Q: What does r²SCAN with HSE06 band edges give for Ti_i in Al2MgO4 spinel (atoms exchanged with reservoirs of the pure elements) (remark: a lower state may be missing; an unsure finite-size correction; not checked against measurements)?
A: The formation energy with Fermi level in mid gap is 2.37 eV and the most stable charge with Fermi level in mid gap is 3 e.

Task: estimate the r²SCAN ΔSCF on r²SCAN+rVV10 geometries result for a Cl atom (bonded to S, and to Hf of the surface) of intact adsorbed SOCl2 on (-111)-oriented monoclinic HfO2 after surface hydroxylation (2.3 × 10¹⁴ terminal and 2.3 × 10¹⁴ bridging OH groups/cm²) (adsorption density 0.76 nm⁻²) (remark: not checked against measurements; partly dissociated, with a bond stretched by over 18%; at best metastable, as a reacted form is lower).
Answer: core-level Cl 2p3/2 binding-energy shift (relative to Cl bonded to S in gaseous SOCl2) -3.04 eV, initial-state part of the Cl 2p3/2 shift (relative to Cl bonded to S in gaseous SOCl2) -1.48 eV and final-state (screening) part of the Cl 2p3/2 shift (relative to Cl bonded to S in gaseous SOCl2) -1.56 eV

Q: What does DFT-r2SCAN give for a Ga atom (bonded to 4 O; 3.35 Å from the defect) at interstitial H (charge -1; as H on metal; nearest metals Ga at 1.5 Å, Ga at 1.7 Å, Ga at 2.9 Å, In at 3.0 Å and In at 3.3 Å) in amorphous In-Ga oxide (In:Ga = 1:1) (remark: not checked against measurements; a learned potential made the glass; usually not the lowest form at this charge; without the cell's charged background, about 0.2 eV higher per unit of positive charge; with the core hole its sign may differ)?
A: The initial-state Ga 1s binding-energy shift (relative to its element's mean in the defect-free film) is -0.02 eV and the initial-state Ga 1s binding-energy shift (relative to the same atom without the defect) is -0.11 eV.

Task: estimate the DFT-PBEsol result for the band of the wag of NH2 bonded to two Ru (one mode per cell) at the reacting site before the step NH2* → NH* + H* (earlier: NH2 is adsorbed alone) on uncovered (0001) face of ruthenium (computational cell 1.0 nm² in area) (remark: such values missed their lab check in r2SCAN+rVV10).
Answer: harmonic wavenumber 692 cm-1

Task: estimate the G0W0@ωB97X-D3(BJ)//ωB97X-D3(BJ) result for gaseous WCp(CO) (name: carbonyl(cyclopentadienyl)tungsten) (remark: not checked against measurements; a ground state's spin is unsure).
Answer: binding energy of occupied level 7 (counted from the highest, with levels of like energy grouped) 13.7 eV, binding energy of occupied level 8 (counted from the highest, with levels of like energy grouped) 13.9 eV, binding energy of occupied level 9 (counted from the highest, with levels of like energy grouped) 14.5 eV, binding energy of occupied level 10 (counted from the highest, with levels of like energy grouped) 14.8 eV, binding energy of occupied level 11 (counted from the highest, with levels of like energy grouped) 15.3 eV and binding energy of occupied level 12 (counted from the highest, with levels of like energy grouped) 17.4 eV

Q: What does binary-encounter-Bethe (BEB) theory on G0W0 levels//ωB97X-D3(BJ) give for gaseous AlHBr (name: bromohydridoaluminium) (remark: this method missed its lab check)?
A: The peak total electron-impact ionization cross section is 8.44 Å².

Q: What does transition-state theory on RPBE//r²SCAN+rVV10 give for the reaction O-WF5* + H2 → O-WHF4* + HF (co-reactant's ligand exchange; following O-H* + WF6 → O-WF5* + HF; the grafted W is bonded to one O of the surface) on α-cristobalite SiO2(101) with 4.9 single silanols per nm² (1.63 nm² cell) (remark: r2SCAN+rVV10 missed its lab check on barriers)?
A: The log10 of the rate of crossing the barrier in s⁻¹ (from the gas at 1 Torr, per free site, 100 °C) is -22.5, the log10 of the rate of crossing the barrier in s⁻¹ (from the gas at 1 Torr, per free site, 200 °C) is -17.0, the log10 of the rate of crossing the barrier in s⁻¹ (from the gas at 1 Torr, per free site, 300 °C) is -13.4 and the log10 of the rate of crossing the barrier in s⁻¹ (from the gas at 1 Torr, per free site, 400 °C) is -11.0.

Q: What does r²SCAN molecular dynamics give for one impact of a neutral 25 eV Cl atom on unsupported monolayer graphene (normal incidence, impact line 1.10 Å from one top C atom and 1.11 Å from another top C atom, slab at 0 K) (remark: not checked against measurements; one trajectory, not a mean)?
A: The kinetic energy of the reflected Cl is 1.33 eV, the share of its energy that the reflected Cl keeps is 5.3 %, the exit angle of the reflected Cl (from the normal) is 26 degrees and the scattering angle of the reflected Cl (from its incident direction) is 154 degrees.

Q: What does r²SCAN+rVV10 give for the band of the rock of NH2 bonded to Si (2 modes per cell) at the reacting site before the step N-HfCl(NH2)2* + NH3 → N-Hf(NH2)3* + HCl (earlier: HfCl4 binds at N-H and loses Cl as HCl, then NH3 replaces the grafted group's Cl with NH2, releasing HCl (twice)) on β-Si3N4(0001) surface terminated with 6.0 NH2 and 6.0 NH per nm² (computational cell 1.5 nm² in area) (remark: such values missed their lab check in r2SCAN+rVV10)?
A: The harmonic wavenumber (intensity-weighted mean) is 912 cm-1 and the harmonic wavenumber with D in place of H is 725 cm-1.

Task: estimate the PBEsol on HSE06 geometries result for a Ga_Hf-La_Hf pair in ZrHfO4 [Pc] (polar orthorhombic phase, Hf and Zr in alternate (001) planes, charge -1, spin 1/2, about C1 symmetry, nucleus: Ga with 4 O at 1.88 to 1.93 Å, part of the defect, 2.81 Å from the atom with the most spin) (remark: this charge is never the stable one).
Answer: quadrupole coupling eQVzz/h of ⁶⁹Ga -30.5 MHz and net spin on the atom (in its Voronoi cell) -0.004 electrons

Q: What does TASK on r²SCAN+rVV10 geometries give for a shorted capacitor of polar (Pca21) Hf0.5Zr0.5O2 (111) between Rh(111) electrodes (6 cation planes thick, ordered alloy, fcc Rh strained to fit the film, abrupt single-domain model, polarization counted from cubic fluorite, with 1/2 F added for each outermost cation at its top interface, polarized toward the top interface) (remark: the same calculation in HSE06 missed its lab check; rough, as the potential in the film isn't linear; the film became distorted at an interface)?
A: The electron barrier (interface that the polarization points away from) is 2.66 eV, the electron barrier (interface that the polarization points toward) is 2.95 eV, the hole barrier (interface that the polarization points away from) is 2.74 eV and the hole barrier (interface that the polarization points toward) is 2.45 eV.

Task: estimate the HISS result for H at an interstitial site in amorphous Sn-Zn oxide (Sn:Zn = 1:1 at. ratio) (averaged over sites, Fermi level at EC, chemical potential from ½H2) (remark: a learned potential made the glass; not checked against measurements; some of its traps are shallow in r2SCAN, and may ionise in a larger cell).
Answer: formation energy (charge -1) 0.12 eV

Q: What does B3LYP-D4/C-PCM give for the first transition state in the aqueous cleavage of the Ga-N bond of Ga(OH)F(H2O)-NHGa(OH)2(H2O) (a cluster model of GaN) by HF2⁻ (3 further explicit waters, etchant at 1 mol/L, a path on which the metal first binds the new group; at this point: Ga-F forms)?
A: The Ga-N distance (bond to the leaving group) is 1.965 Å, the magnitude of the imaginary frequency is 58 cm-1, the Ga-F distance (forming bond) is 2.706 Å and the angle between the forming bond and the bond to the leaving group is 74 degrees.

Task: estimate the ωB97X-D3(BJ) result for the complex of WH4F2 with BH2F formed when WH3F3 and BH3 exchange ligands in the gas phase (singlet state).
Answer: W-F distance (bond that the reaction breaks) 3.37 Å, W-F Mayer bond order (bond that the reaction breaks) 0.02, B-H distance (bond that the reaction breaks) 1.35 Å, B-H Mayer bond order (bond that the reaction breaks) 0.56, W-H distance (bond that the reaction forms) 1.93 Å and W-H Mayer bond order (bond that the reaction forms) 0.32

Task: estimate the TASK on r²SCAN+rVV10 geometries result for HfS2(P-3m1):Nb_Hf 2.08%, 3.1×10²⁰ cm⁻³ (bulk layered crystal, periodic array of neutral dopants, at the undoped r2SCAN+rVV10 lattice, site symmetry 2/m, no spin-orbit coupling) (remark: not checked against measurements; another form is close in energy, and other methods may prefer it).
Answer: theoretical mean energy of the second-lowest majority-spin Nb d level in the gap (above the valence band edge) 1.54 eV, theoretical bottom of the second-lowest majority-spin Nb d level in the gap (above the valence band edge) 1.44 eV, theoretical top of the second-lowest majority-spin Nb d level in the gap (above the valence band edge) 1.59 eV, filling of the second-lowest majority-spin Nb d level in the gap 0.0 % and share on Nb of the second-lowest majority-spin Nb d level in the gap 62 %

Task: estimate the DFT-r2SCAN result for an O atom (bonded to 1 In, 1 Ga and 1 Zn; 2.95 Å from the defect) at an O vacancy holding one H (charge -1; as H on metal; the missing O was bonded to 2 Ga and 1 Zn; nearest metals Ga at 1.5 Å, Ga at 1.5 Å, Zn at 2.0 Å, Zn at 3.8 Å and In at 3.8 Å) in amorphous InGaZnO4 (remark: not checked against measurements; a learned potential made the glass; metals trap two of the electrons, and in HSE06 such forms are almost never as stable as charge +1; without the cell's charged background, about 0.2 eV higher per unit of positive charge; with the core hole its sign may differ).
Answer: initial-state O 1s binding-energy shift (relative to its element's mean in the defect-free film) -0.32 eV and initial-state O 1s binding-energy shift (relative to the same atom without the defect) -0.14 eV

Q: What does LAK on r²SCAN geometries give for CdSe:Cl (wurtzite, P63mc) with Cl_Se on 6.25% of the Se sublattice, 1.1×10²¹ cm⁻³ (neutral dopant repeated periodically, cell clamped at the dopant-free r2SCAN+rVV10 lattice, SO coupling ignored) (remark: the same calculation in HSE06 missed its lab check)?
A: The Fermi level above the valence band edge is 2.688 eV, the rise of the absorption edge is 1.300 eV, the optical effective mass of the electrons is 0.479 m_e and the unscreened plasma energy is 1.78 eV.

Task: estimate the DFT-HSE06 result for a Ca_Al-Hf_Al pair in corundum (Al2O3) (most stable configuration of each charge state) (remark: not checked against measurements).
Answer: transition level above valence band (0/-1) 7.16 eV, pressure coefficient of the transition level's height above the valence band (0/-1) 14 meV/GPa and pressure coefficient of the transition level's depth below the conduction band (0/-1) 38 meV/GPa

Q: What does DFT-PBEsol give for α-In2Se3-type monolayer In2SeTe2 (Se-In-Te-In-Te, bottom to top) (AbBaC stacking (polar) at the polar form's lattice, energy zero at the polar form with the 4-fold metal below) (remark: not checked against measurements; rough, as the gap is nearly or fully closed; the gap closes away from the polar form, so it's sensitive to the k-mesh)?
A: The energy relative to the polar form is 6.14 meV per 5-atom cell.

Q: What does rev-vdW-DF2//r²SCAN+rVV10 give for the etch reaction NiF2(s) + 2 HBr(g) → NiBr2(g) + 2 HF(g) of bulk solid phase of NiF2 [P42/mnm] (remark: only r2SCAN+rVV10 has a lab check's verdict)?
A: The overall reaction energy per atom removed is 1.00 eV.

Task: estimate the r²SCAN+rVV10 result for polar orthorhombic HfO2 (space group 29) with a cation-site Ti fraction of 6.25% ((001) film, +2% biaxial strain, Hf30Ti2O64 SQS cell, homogeneous polarization switching with polar and spacer layers interchanged) (remark: not checked against measurements).
Answer: energy of the reversed state relative to the start, with the dopants left in place 0.0 meV per formula unit and spontaneous polarization (half the charge switched along c) 43.4 μC/cm²

Task: estimate the HSE06-D3(BJ)//r²SCAN+rVV10 result for the etch step *Ga + *OH + HF(g) + HF(g) → *Ga-F + HF(g) + H2O(g) (HF turning OH into H2O, with a second HF as the proton's relay) on hydroxylated β-Ga2O3(010) (5.8 nm⁻² terminal OH, 5.8 nm⁻² bridging OH) (simulation box with 1.37 nm² in-plane area).
Answer: theoretical gap of the thin slab with its surface states (before the step) 4.62 eV, highest occupied level of the slab (before the step, relative to vacuum) -7.80 eV, lowest unoccupied level of the slab (before the step, relative to vacuum) -3.18 eV, theoretical gap of the thin slab with its surface states (after the step, with any gaseous product gone) 4.52 eV, highest occupied level of the slab (after the step, with any gaseous product gone, relative to vacuum) -7.92 eV and lowest unoccupied level of the slab (after the step, with any gaseous product gone, relative to vacuum) -3.41 eV

Task: estimate the r²SCAN+rVV10 with HSE06 band edges result for Cr_i in ZnTe (remark: a lower state may be missing; the guest may have taken a host atom's site).
Answer: lowest stable charge -1 e

Q: What does r²SCAN with HSE06 band edges give for As_i in zircon-type HfSiO4 (optimal growth conditions for doping, As at 0 eV on a chemical-potential scale where the pure element is 0) (remark: a lower state may be missing; not checked against measurements)?
A: The formation energy with Fermi level at valence band top (charge -4) is 30.25 eV and the formation energy with Fermi level in mid gap is 8.42 eV.